Formula & Symmetry & Case & Functional & Defect formation enthalpy at mid-gap E$_F$ under the growth conditions most favourable to the defect [eV] \\
\hline
monoclinic In$_2$Se$_5$ & C2/m, monoclinic & Cd atom occupying an In lattice site (Cd$_{In}$) & the study of a defect (r2SCAN+rVV10, against HSE06's band edges, with one trapped carrier's self-interaction removed) & -0.08 \\